Formula	Symmetry	Theory	Result
Li2MnSiSe4	Pmn21, orthorhombic	r2SCAN meta-GGA	magnetic moment 0.0 μB per atom
La3Sc	I4/mmm	r2SCAN meta-GGA	states at the Fermi level per eV per atom of its element (La 5d) 1.07; states at the Fermi level per eV per atom of its element (La 4f) 0.12; states at the Fermi level per eV per atom of its element (Sc 3d) 1.17
HfTiN	Pmn21	r2SCAN meta-GGA	unscreened plasma energy of free electrons 3.70 eV; least unscreened plasma energy over polarisations 2.92 eV; lowest plasmon 15.06 eV; sunlight absorbed by an opaque piece 48 %; daylight through a 10 nm film 26 %; width of hyperbolic range 0.00 eV
NiCu4Zn3	Immm, orthorhombic	r2SCAN meta-GGA	colour CIELAB (L*) 86; colour CIELAB (a*) -3; colour CIELAB (b*) 12; colour CIELAB (C*) 12